Compound & Space group & Case & Theory & Density of states within about 0.4 eV of the Fermi level [states/eV per atom] \\
\hline
PdPtBa$_{4}$Br$_{2}$ & P2/m & Pd$_{Br}^{0}$ defect (site 2 of 2), 32-atom supercell & HSE06 & 0.453 \\